{"compound": "gaseous IrCp(C2H4)", "system": "name: (cyclopentadienyl)(ethylene)iridium", "method": "ωB97M-V without VV10//ωB97X-D3(BJ)", "permanent dipole moment [D]": 1.58}
{"compound": "two-atom system of uncharged Be and Fe in free space", "system": "lowest state identified, negative values mean the iron end is negative", "method": "scalar-relativistic r2SCAN", "electric dipole moment μ(r = 0.1 Å) [D]": 2.25, "electric dipole moment μ(r = 0.125 Å) [D]": 2.33, "electric dipole moment μ(r = 0.15 Å) [D]": 2.33, "electric dipole moment μ(r = 0.2 Å) [D]": 2.27, "electric dipole moment μ(r = 0.25 Å) [D]": 2.25, "electric dipole moment μ(r = 0.3 Å) [D]": 2.26}
{"compound": "an isolated pair of neutral In and Sb atoms", "system": "lowest electronic state found, positive if the Sb end is positive", "method": "scalar-relativistic r2SCAN", "electric dipole moment μ(r = 2.4 Å) [D]": -1.51, "electric dipole moment μ(r = 2.6 Å) [D]": -1.99}
{"compound": "gaseous HfF(NH2)", "system": "name: amidofluorohafnium", "method": "ωB97M-V without VV10//ωB97X-D3(BJ)", "remark": "the spin-orbit correction may lower a closed shell slightly too much", "permanent dipole moment [D]": 2.40}
{"compound": "two-atom system of uncharged Ru and La in free space", "system": "lowest state identified, negative values mean the lanthanum end is negative", "method": "scalar-relativistic r2SCAN", "electric dipole moment μ(r = 0.35 Å) [D]": -1.02, "electric dipole moment μ(r = 0.4 Å) [D]": -0.45, "electric dipole moment μ(r = 0.45 Å) [D]": 1.12, "electric dipole moment μ(r = 0.5 Å) [D]": 2.49, "electric dipole moment μ(r = 0.6 Å) [D]": -0.93, "electric dipole moment μ(r = 0.7 Å) [D]": 2.95}
{"compound": "gaseous TeMe(OMe)", "method": "PBE0-D3(BJ)", "dipole moment μ [D]": 1.72, "energy of the highest-lying occupied molecular orbital [eV]": -5.93, "theoretical ΔE_HOMO-LUMO [eV]": 4.56, "E_ZPE [kJ mol⁻¹]": 204.6, "standard absolute molar entropy, 298 K [J/(mol K)]": 350, "harmonic ν̃ of the most intense IR band [1/cm]": 1084}
{"compound": "two-atom system of uncharged Sb and Bi in free space", "system": "lowest state identified, negative values mean the bismuth end is negative", "method": "scalar-relativistic r2SCAN", "electric dipole moment μ(r = 0.4 Å) [D]": -1.35, "electric dipole moment μ(r = 0.45 Å) [D]": 1.10, "electric dipole moment μ(r = 0.5 Å) [D]": 3.31, "electric dipole moment μ(r = 0.6 Å) [D]": 0.64, "electric dipole moment μ(r = 0.7 Å) [D]": 0.04, "electric dipole moment μ(r = 0.8 Å) [D]": 0.96}
{"compound": "gaseous ReO2F3", "system": "name: trifluorodioxorhenium", "method": "ωB97M-V without VV10//ωB97X-D3(BJ)", "permanent dipole moment [D]": 0.47}
{"compound": "two-atom system of uncharged Ne and Al in free space", "system": "lowest state identified, negative values mean the aluminum end is negative", "method": "scalar-relativistic r2SCAN", "electric dipole moment μ(r = 0.9 Å) [D]": -3.02, "electric dipole moment μ(r = 1 Å) [D]": -3.22, "electric dipole moment μ(r = 1.1 Å) [D]": -3.34, "electric dipole moment μ(r = 1.2 Å) [D]": -3.38, "electric dipole moment μ(r = 1.3 Å) [D]": -3.35, "electric dipole moment μ(r = 1.4 Å) [D]": -3.26}
{"compound": "gaseous TaCl5(OH2)", "system": "name: aquapentachlorotantalum", "method": "ωB97M-V without VV10//ωB97X-D3(BJ)", "permanent dipole moment [D]": 3.23}
{"compound": "two-atom system of uncharged K and Rh in free space", "system": "lowest state identified, negative values mean the rhodium end is negative", "method": "scalar-relativistic r2SCAN", "electric dipole moment μ(r = 2 Å) [D]": -3.74, "electric dipole moment μ(r = 2.2 Å) [D]": -6.17}
{"compound": "gaseous SePh2", "method": "PBE0-D3(BJ)", "dipole moment μ [D]": 1.47, "energy of the highest-lying occupied molecular orbital [eV]": -5.99, "theoretical ΔE_HOMO-LUMO [eV]": 5.25, "E_ZPE [kJ mol⁻¹]": 477.9, "standard absolute molar entropy, 298 K [J/(mol K)]": 443, "harmonic ν̃ of the most intense IR band [1/cm]": 759}
{"compound": "two-atom system of uncharged Co and In in free space", "system": "lowest state identified, negative values mean the indium end is negative", "method": "scalar-relativistic r2SCAN", "electric dipole moment μ(r = 0.3 Å) [D]": 1.60, "electric dipole moment μ(r = 0.35 Å) [D]": 0.86, "electric dipole moment μ(r = 0.4 Å) [D]": 1.83, "electric dipole moment μ(r = 0.45 Å) [D]": 0.89, "electric dipole moment μ(r = 0.5 Å) [D]": 1.39, "electric dipole moment μ(r = 0.6 Å) [D]": 1.69}
{"compound": "two-atom system of uncharged Ti and Zr in free space", "system": "lowest state identified, negative values mean the zirconium end is negative", "method": "scalar-relativistic r2SCAN", "electric dipole moment μ(r = 1.2 Å) [D]": 0.14, "electric dipole moment μ(r = 1.3 Å) [D]": -0.16, "electric dipole moment μ(r = 1.4 Å) [D]": -0.34, "electric dipole moment μ(r = 1.5 Å) [D]": -0.39, "electric dipole moment μ(r = 1.6 Å) [D]": -0.33, "electric dipole moment μ(r = 1.8 Å) [D]": 0.03}
{"compound": "gaseous AuBr3", "system": "name: gold tribromide", "method": "ωB97M-V without VV10//ωB97X-D3(BJ)", "permanent dipole moment [D]": 0.04}
{"compound": "gaseous Al(NH2)2", "system": "name: diamidoaluminium", "method": "ωB97M-V without VV10//ωB97X-D3(BJ)", "permanent dipole moment [D]": 0.55}
{"compound": "gaseous SiH2(CH3)2", "method": "PBE0-D3(BJ)", "total dipole moment [D]": 0.80, "highest occupied molecular orbital (HOMO) level [eV]": -8.81, "theoretical E_LUMO − E_HOMO [eV]": 8.65, "ZPVE [kJ mol⁻¹]": 236.2, "S⦵ at 298 K [J/(mol K)]": 297}
{"compound": "two-atom system of uncharged Ba and La in free space", "system": "lowest state identified, negative values mean the lanthanum end is negative", "method": "scalar-relativistic r2SCAN", "electric dipole moment μ(r = 2.4 Å) [D]": -1.17, "electric dipole moment μ(r = 2.6 Å) [D]": -2.10, "electric dipole moment μ(r = 2.8 Å) [D]": -1.83}
{"compound": "gaseous Nb(SiMe3)F4", "method": "PBE0-D3(BJ)", "dipole moment μ [D]": 2.20, "energy of the highest-lying occupied molecular orbital [eV]": -7.28, "theoretical ΔE_HOMO-LUMO [eV]": 4.79, "E_ZPE [kJ mol⁻¹]": 315.8, "standard absolute molar entropy, 298 K [J/(mol K)]": 503, "harmonic ν̃ of the most intense IR band [1/cm]": 863}
{"compound": "gaseous Ru(iPrCp)2", "system": "name: bis(isopropylcyclopentadienyl)ruthenium", "method": "ωB97M-V without VV10//ωB97X-D3(BJ)", "permanent dipole moment [D]": 0.29, "α_iso (static, electronic) [Å^3]": 30.0}
{"compound": "gaseous TiF4", "system": "name: titanium tetrafluoride", "method": "ωB97M-V without VV10//ωB97X-D3(BJ)", "permanent dipole moment [D]": 0.00}
{"compound": "gaseous [GaBr]2", "method": "PBE0-D3(BJ)", "dipole moment μ [D]": 0.01, "energy of the highest-lying occupied molecular orbital [eV]": -6.70, "theoretical ΔE_HOMO-LUMO [eV]": 4.91, "E_ZPE [kJ mol⁻¹]": 4.1, "standard absolute molar entropy, 298 K [J/(mol K)]": 377, "harmonic ν̃ of the most intense IR band [1/cm]": 168}
{"compound": "gaseous Ta(OtBu)5", "method": "PBE0-D3(BJ)", "dipole moment μ [D]": 1.06, "energy of the highest-lying occupied molecular orbital [eV]": -7.10, "theoretical ΔE_HOMO-LUMO [eV]": 6.84, "E_ZPE [kJ mol⁻¹]": 1650.9, "standard absolute molar entropy, 298 K [J/(mol K)]": 893, "harmonic ν̃ of the most intense IR band [1/cm]": 1023}
{"compound": "two-atom system of uncharged Co and Mo in free space", "system": "lowest state identified, negative values mean the molybdenum end is negative", "method": "scalar-relativistic r2SCAN", "electric dipole moment μ(r = 0.25 Å) [D]": -1.02, "electric dipole moment μ(r = 0.3 Å) [D]": 1.29, "electric dipole moment μ(r = 0.35 Å) [D]": 0.47, "electric dipole moment μ(r = 0.4 Å) [D]": -0.36, "electric dipole moment μ(r = 0.45 Å) [D]": -0.56, "electric dipole moment μ(r = 0.5 Å) [D]": 1.38}